BaLa5Ga3 in Pnma, No. 62 by r2SCAN → net moment 0.22 μB per atom
Mn2GeTaSe6 in P-1, No. 2 by r²SCAN+rVV10 → density 6.12 g/cm³, energy above competing phases 34 meV/atom, cohesive energy 4.26 eV/atom, states at Fermi level 0.09 per eV per atom
Nb3S4 in Pnnm, No. 58 by r²SCAN+rVV10 → density 5.52 g/cm³, energy above competing phases 35 meV/atom, cohesive energy 5.94 eV/atom, states at Fermi level 0.34 per eV per atom
Ni3Si2 in P21/m by r2SCAN → net moment 0.00 μB per atom
AlTaO4 (aluminum tantalate) in I4_1/a, No. 88 by PBEsol → shear modulus 72.4 GPa, Young's modulus 198 GPa
Fe2PdS4 in P4_122, No. 91 by r²SCAN+rVV10 → energy of formation -0.47 eV per atom
ReBr2Cl2 in Fdd2 by r²SCAN+rVV10 → shear modulus 15 GPa, Young's modulus 39 GPa
ScZnIn in F-43m, No. 216 by r2SCAN → shear modulus 48 GPa, Young's modulus 119 GPa
La2Fe3Sn5 in Pmmm, No. 47 by r2SCAN → energy of formation -0.40 eV per atom
Y3N in P-3m1 by r2SCAN → net moment 0.00 μB per atom
Y2Cu3As4 in P4mm by r²SCAN+rVV10 → volume 17.8 Å³ per atom
Y2Zn2TaN5 in C2, No. 5 by r²SCAN+rVV10 → energy of formation -1.25 eV per atom
LiAlTe2 (lithium aluminum telluride) in I-42d, No. 122 by HSE06 → net moment 0.00 μB per atom
WRuSi in Pnma, No. 62, (111) surface by r2SCAN → work function 4.65 eV
rutile magnesium fluoride in P4_2/mnm, No. 136 by an optimally tuned hybrid (PBE-based) → computed excess of the least direct gap over the band gap, by the optimally tuned hybrid 0.00 eV, tuned share of exact exchange at short range 48.2 %, spread of the Wannier function that it's tuned on 0.55 Å²
CaNiMn4N4 in P21/m by r2SCAN (remark: the magnetic order is undecided) → largest atomic moment 3.34 μB, magnetisation 0.06 T, size of the spin polarisation at Fermi level 15 %
W2NiCu in P-1, No. 2 by r2SCAN → volume 13.6 Å³ per atom
MgVCrCuZnSn in Cm, No. 8 by r2SCAN → net moment 0.00 μB per atom
MgCr2As2 in P4_2/nmc, No. 137 by r²SCAN+rVV10 → computed band gap 0.00 eV
Ba3HfO5 in P4/mmm, No. 123 by r2SCAN → energy of formation -3.26 eV per atom
IrVO3 in Pm, No. 6 by r²SCAN+U (remark: the magnetic order is undecided) → largest atomic moment 0.87 μB, magnetisation 0.23 T, size of the spin polarisation at Fermi level 3 %, lead of parallel spins over the best other order 0.0 meV per magnetic atom
V3W5Cu2 in R-3m, No. 166 by r2SCAN → net moment 0.00 μB per atom
SbI2Cl in Pnma, No. 62 by r²SCAN+rVV10 → volume 38.3 Å³ per atom
MgAlAsTe in P3m1, No. 156 by r²SCAN+rVV10 → volume 24.6 Å³ per atom